Computed values

r²SCAN+U gives Hg3VTe2F6 (space group C2/m) an electron effective mass of 8.50 electron masses.